First-principles data

* LiMgH3 [R-3]: rMGGAC theoretical bandgap 4.39 eV
* SrRuIr2Ga4 [R-3m, No. 166], gold at the ruthenium position (Au(Ru)), on 1 of 4 sublattice sites: r2SCAN electronic density of states near the Fermi level (within about 0.4 eV) 0.348 states/eV per atom
* PtCu2Al(100) surface [I-4m2, No. 119], d_slab = 5.6 Å: HSE06 theoretical bandgap 0.00 eV
* Mg2NH [Fd-3m, No. 227]: HSE06 theoretical bandgap 1.70 eV
* Ru4Ni3, (100) surface slab, approximately 8 Å thick, {221} in cubic notation, with iridium replacing the outermost ruthenium: r2SCAN electronic density of states near the Fermi level (within about 0.2 eV) 1.331 states/eV per atom
* ZrIr [Cmcm, No. 63]: r2SCAN+SOC (remark: doubtful: it includes the strain energy of another functional's geometry) formation energy per atom -0.96 eV per atom
* Pd2Ni2AgIn5 [P3m1, No. 156]: PBEsol formation energy per atom -0.26 eV per atom
* MgHfAs2(11-20) surface [R-3m, No. 166], d_slab = 7.6 Å: HSE06 (remark: doubtful: it includes the strain energy of another functional's geometry) surface energy 1.03 J m⁻²
* VMoSb4 [Cm], W substituting for Mo, 1 in 6: HSE06 electronic density of states near the Fermi level (within about 0.4 eV) 0.311 states/eV per atom
* Nb4Ru5Ir [P-1, No. 2], neutral missing niobium atom (v(Nb)) (12-fold site), 30-atom supercell, referenced to the pure elements: HSE06 (remark: doubtful: it includes the strain energy of another functional's geometry) defect formation energy 3.90 eV
* Na2CdSiSe3S [Cm, No. 8]: r2SCAN formation energy per atom -0.96 eV per atom
* Ti2TaBi, (110) surface slab, approximately 12 Å thick, with P on the outermost Bi sites: PBEsol theoretical bandgap 0.00 eV
* ScBiGa4Al2N8 [Pm, No. 6]: r2SCAN optical absorption threshold at 10 per micron 2.027 eV, spectral reflectance at 589 nm 26.02 %, refractive index at 589 nm 2.940, optical constant k at λ = 589 nm 0.610, refractive index at 193 nm 2.318, optical constant k at λ = 193 nm 1.879
* Ca2VO4(010) surface [Pbam, No. 55], d_slab = 9.2 Å: HSE06 theoretical bandgap 3.36 eV
* TaMo3Se6Te2 [P3m1, No. 156], vanadium at the molybdenum position (site 2 of 3), on 1 of 9 sublattice sites: SevenNet-l3i5 (machine-learned potential) (remark: doubtful: it includes the strain energy of another functional's geometry) substitutional energy -0.24 eV
* wurtzite magnesium telluride, vanadium at the magnesium position, on 1 of 18 sublattice sites: HSE06 (remark: doubtful) theoretical widest DOS gap near the Fermi level EF 2.260 eV, theoretical HOMO-LUMO energy gap ΔEHL 2.260 eV; vs measured: undoped MgTe (β, wurtzite, P63mc): band gap 3.49 eV (direct)
* LaLiIn5 [P4/mmm, No. 123]: r2SCAN average volume per atom 25.5 Å³ per atom
* CuZn2P2O8 [P-1], neutral O vacancy (site 3 of 4), 26-atom cell, from the pure elements: HSE06 defect formation energy 4.88 eV
* PtSn2V2Se10 [Cm, No. 8]: LDA net spin moment 0.12 μB/atom
* Sc4Ir2Rh(0001) surface [R-3m, No. 166], d_slab = 14.6 Å: PBEsol work function φ 2.88 eV
* MgAl2Se3S [Cm, No. 8]: SCAN (remark: doubtful: it includes the strain energy of another functional's geometry) formation energy per atom -1.20 eV per atom
* SrCaMnO4 [I4mm, No. 107], neutral calcium antisite on the manganese site (Ca(Mn)), 28 atoms/cell: PBEsol theoretical widest DOS gap near the Fermi level EF 0.408 eV, theoretical HOMO-LUMO energy gap ΔEHL 0.026 eV
* RuIr3 [P63/mmc], (10-11) surface, 9.6 Å film: r2SCAN+SOC electronic density of states near the Fermi level (within about 0.2 eV) 1.164 states/eV per atom
* Sn5STe4 [R-3m, No. 166]: PET-MAD-S 1.6 (machine-learned potential) lowest Γ-point phonon frequency excluding acoustic modes (imaginary reported as negative) -49.89 cm^-1